r²SCAN gives a sheet of VHfS2TeSe an avg. NN distance rNN of 2.521 Å, a thickness between the outermost atoms of 3.852 Å, a lattice constant a of 7.153 Å, a unit cell dimension b of 12.38 Å, an average distance between Te and its 3 nearest neighbours of 2.824 Å and an average distance between Se and its 3 nearest neighbours of 2.615 Å.

r²SCAN predicts that a neutral vacancy on the zinc sublattice (VZn) in Mg4Zn3O7 (magnesium zinc oxide) (R3) (28-atom cell) has a cell spin magnetic moment of 2 Bohr magnetons and a largest on-site spin moment of 0.232 Bohr magnetons.

LDA (VWN) predicts that the neutral zinc interstitial (Zn(i)) in cubic spinel In2CdO4 (28-atom cell) has a calculated largest energy gap near the Fermi level of 0.551 eV and a calculated HOMO-LUMO energy gap ΔEHL of 0.000 eV.

LDA predicts that a neutral vacancy on the scandium sublattice (VSc) in ScNi4Ga intermetallic (Cmmm) (36-atom cell) has a N(E) within ~0.4 eV of EF of 0.814 states/eV per atom.

HSE predicts that In2Ga3P5 (C2) has a calculated largest energy gap near the Fermi level of 2.154 eV and a calculated HOMO-LUMO energy gap ΔEHL of 2.154 eV. In experiments on Ga0.6In0.4P (alloy, F-43m), the band gap is 1.85 eV (approximate, 30-35 nm film made by In ion implantation into GaP(111) and annealing).

mBEEF gives the (1 0 0) surface of ZrMo2B4 (zirconium molybdenum boride) (Immm) (7.8 Å film) a calculated VBM–CBM gap of 0.00 eV.

WC predicts that the (100) surface of ScAlO3 perovskite (Pnma) (10.4 Å film) has an electron affinity χ of 3.09 eV.

LDA gives BaCaZn (I4mm) a C13 of 20.73 GPa, a C33 of 36.36 GPa, a C44 of 17.93 GPa, a polycrystalline Poisson's ratio ν (Hill average) of 0.263, a longitudinal sound velocity vl (polycrystalline) of 3.361 km/s and a S-wave velocity of the polycrystalline material of 1.907 km/s.